DFT results

At the GGA-PBEsol level, Ag₃Cu₂ (P4/mmm, No. 123) shows a formation energy of 0.05 eV/atom.

At the r2SCAN-L level, cubic Laves phase YbIr₂ shows a formation energy of -0.74 eV/atom.

According to HSE, MgCd₃SeTe₃ (Pm, No. 6) has a formation energy of -0.74 eV/atom.

According to DFT-LDA, Sn₇SiC₄Ge₄ (Cm, No. 8) (remark: doubtful: it includes the strain energy of another functional's geometry) has a formation energy of 0.54 eV/atom.

At the DFT-LDA level, Hf₃TaSe₄Te₄ (Cm, No. 8) (remark: doubtful: it includes the strain energy of another functional's geometry) shows a formation energy of -0.92 eV/atom.

At the PET-OMat-S (machine-learned potential) level, Pb2Sn4S3Se3 (P2/m) shows a formation energy of -0.47 eV/atom.

At the mBEEF level, ZrSn2SSe5 (Cm) (remark: doubtful: it includes the strain energy of another functional's geometry) shows a formation energy of -0.68 eV/atom.

At the MACE-MPA-0 (machine-learned potential) level, NiAl₅ (P3̄m1, No. 164) shows a formation energy of -0.15 eV/atom.

At the SCAN level, GeSc₂Te₄ (I4̄m2, No. 119) (remark: doubtful: it includes the strain energy of another functional's geometry) shows a formation energy of -0.89 eV/atom.

At the DFT-LDA level, SnZnSe2 (P63mc) (remark: doubtful: it includes the strain energy of another functional's geometry) shows a formation energy of -0.38 eV/atom.

At the HSE level, Rb₂TeBr₄I₂ (I4/m, No. 87) shows a formation energy of -1.08 eV/atom.

According to r2SCAN+rVV10, Sn₃Se₄ (C2/m, No. 12) has a formation energy of -0.40 eV/atom.